First-principles data

According to RPBE ΔSCF on r2SCAN+rVV10 geometries, a surface W atom (bonded to 10 W, and to 3 C of the adsorbate; level with the adsorbate-free surface's top heavy atom) beside intact adsorbed PhSH on bare W(110) (coverage 0.88 per nm²) (remark: its lab check passed, but had no case like this; at best metastable, as a reacted form is lower) has a W 4f7/2 BE (vs. E_F, one-point calibration to experiment) of 31.20 eV and a XPS chemical shift of W 4f7/2 from the substrate component of -0.19 eV.